Task: estimate the r²SCAN0 result for Ca₂CdC₃N₆ [C2/m, No. 12] (remark: doubtful: it includes the strain energy of another functional's geometry).
Answer: energy of mixing from CaCN2 and CdCN2 in the R-3m structure 1.204 meV/atom

Q: What does optB88-vdW give for CaCd₂C₃N₆ [C2/m, No. 12] (remark: doubtful: it includes the strain energy of another functional's geometry)?
A: The energy of mixing from CaCN2 and CdCN2 in the R-3m structure is -0.651 meV/atom.